Computed values

Crystal  Space group  Case  Theory  Result
Fe2Co5Ni5  C2/m  +0.5% biaxial strain in the (010) plane  DFT-r2SCAN  net magnetic moment 1.5 μB per atom
NiCu3Al  I4mm, #107  -  SCAN+rVV10  theoretical band gap 0.0 eV